orthorhombic AlCr5GaMo in Pmm2, biaxially strained by -1.2% in the (001) plane | DFT (r2SCAN) | volume 12.2 Å³ per atom
Rh3Au in Pm-3m | DFT (r2SCAN) | volume 14.7 Å³ per atom
monoclinic As2B2C2La3 in C2/m | MACE-MPA-0 (machine-learned potential) (remark: without LO-TO splitting) | ω_max(Γ) 1339 cm⁻¹
SnHg3S4 in P-43m, +2% biaxial strain in the (001) plane | r2SCAN+SOC | calculated smallest direct gap 1.154 eV